First-principles data

[PBEsol on rescaled r²SCAN geometries] cubic copper [Fm-3m], (100) cleavage through a layer of substitutional Be on Cu sites, 3.92 Be per nm² or 1 per 4 primitive cells of the plane, neutral cell, cut between atomic planes 1.79 Å apart (remark: not checked against measurements): change in rigid work of separation per Be atom relative to the pure crystal = 0.18 eV, σ_max of the rigid traction–separation curve (estimated at the r²SCAN peak position) = 25.0 GPa, relative change in peak traction compared with the pure crystal, estimated at the r2SCAN peak opening = 0.4 %